DFT results

Nb solute in palladium silicide (Pd₂Si) (space group P6̄2m, No. 189) (rich limits set by the pure elements or spontaneous vacancies, ignoring other compounds) was studied in RPBE on r2SCAN geometries (remark: the same calculation in r2SCAN missed its lab check), where its equilibrium E_a for Pd-vacancy-assisted diffusion from the ground-state site, Pd-rich equals 3.94 eV and its activation energy for Pd-vacancy-mediated diffusion at equilibrium under Si-rich conditions, referenced to the most stable site equals 2.01 eV.